Computed values

[DFT-PBEsol] MnFeNi2Pt4 [I4/mmm] (remark: doubtful: the cell and its end members may not have kept one structure): energy of mixing from MnFeNi6 and MnFePt6 in the Fm-3m structure = -39.05 meV/atom